| Formula | Symmetry | Case | Functional | Remark | Result |
|---|---|---|---|---|---|
| Ga₂Ni₈NbTi | P-1 | - | DFT (LDA) | doubtful: the average over energy may be far from the value at the Fermi level itself, and can even change the other way | DOS within ~0.4 eV of E_F 0.689 states/eV per atom |
| Au₉Pt₂Ni | C2/m | (001)-plane biaxial strain: +1.5% | DFT-r2SCAN | - | DOS within ~0.4 eV of E_F 0.518 states/eV per atom; strain energy 3.449 meV atom⁻¹; average in-plane normal stress (+ tensile, − compressive) 2.204 GPa |
| Nb₂TaN₃ | P31m | with the lattice vectors of TaW₂N₃ | r2SCAN+SOC | - | DOS within ~0.4 eV of E_F 0.294 states/eV per atom |
| HfZrTa2V4Ge4 | I4mm | - | DFT (LDA) | - | DOS within ~0.4 eV of E_F 0.476 states/eV per atom |
| Sn₂Ti₃S₅Se₅ | P3m1 | at 8 gigapascals | r2SCAN+D3(BJ) | - | DOS within ~0.4 eV of E_F 0.225 states/eV per atom |
| Au₂PdNiSb₈ | I4/mmm | - | DFT-HSE06 | - | DOS within ~0.4 eV of E_F 0.366 states/eV per atom |
| ordered Ba₀.₂₅Sr₀.₇₅HgIn | Pm | - | r2SCAN+SOC | - | DOS within ~0.4 eV of E_F 0.444 states/eV per atom |
| Zn₂Sr | Cmmm | - | DFT (LDA) | doubtful: the cell's symmetry or starting geometry may have kept it from a lower structure | DOS within ~0.4 eV of E_F 0.705 states/eV per atom |
| AgCuMgCa₃ | I4/mmm | - | DFT (LDA) | - | DOS within ~0.4 eV of E_F 0.739 states/eV per atom |
| PtSSe | P3m1 | - | DFT (LDA) | doubtful: it relaxed to a cell whose proportions differ from the given one's by over 8% | DOS within ~0.4 eV of E_F 0.250 states/eV per atom |
| In₆Sb₃Te₂Se | C2/m | - | GAM | - | DOS within ~0.4 eV of E_F 0.468 states/eV per atom |
| TiAl5 | R-3c | - | DFT (LDA) | - | DOS within ~0.4 eV of E_F 0.610 states/eV per atom |
| HgZn₂Pb₃Te₆ | C2/m | with the lattice vectors of Pb₃Sn₂HgTe₆ | DFT-r2SCAN | - | DOS within ~0.4 eV of E_F 0.227 states/eV per atom |
| Al₂Pt₃La | P6/mmm | - | PBEsol+SOC | doubtful | DOS within ~0.4 eV of E_F 0.447 states/eV per atom |
| CoTi₂N | Cmcm | - | OFR2 | - | DOS within ~0.4 eV of E_F 0.836 states/eV per atom |
| 1T-vanadium diselenide | P-3m1 | - | DFT (LDA) | - | DOS within ~0.4 eV of E_F 0.744 states/eV per atom; degree of spin polarisation around E_F 5.97 %; maximum atom-resolved spin moment 0.410 μB |
| PbSn₂GeSe₈ | P2/m | sheared by +4.5% between the [100] and [010] axes | DFT-HSE06 | - | DOS within ~0.4 eV of E_F 0.401 states/eV per atom |
| CuAgZr₂ | P4mm | - | rev-vdW-DF2 | - | DOS within ~0.4 eV of E_F 0.570 states/eV per atom |
| SnMnSr | P4/nmm | - | DFT-HSE06 | not the ground state | DOS within ~0.4 eV of E_F 0.269 states/eV per atom; degree of spin polarisation around E_F -33.44 %; maximum atom-resolved spin moment 4.640 μB |
| V₂CuO₄ | Fd-3m | - | WC | not the ground state | DOS within ~0.4 eV of E_F 0.777 states/eV per atom; degree of spin polarisation around E_F 74.27 %; maximum atom-resolved spin moment 1.133 μB |
| Ta₂GeP | Pc | - | DFT-r2SCAN | - | DOS within ~0.4 eV of E_F 0.536 states/eV per atom; highest zone-center phonon frequency of the computed cell 368.6 1/cm |
| NbZrN₂ | P-6 | with the lattice vectors of ZrWN₂ | SCAN+rVV10 | - | DOS within ~0.4 eV of E_F 0.391 states/eV per atom |
| Rh₂Co₃Ta₃ | Amm2 | - | r2SCAN+rVV10 | - | DOS within ~0.4 eV of E_F 0.800 states/eV per atom; mixing enthalpy with respect to Cmmm Ta₃Rh₅ and Cmmm Ta₃Co₅ 29.20 meV atom⁻¹ |
| Y₈Si₅C | I-4 | - | DFT-HSE06 | - | DOS within ~0.4 eV of E_F 0.269 states/eV per atom |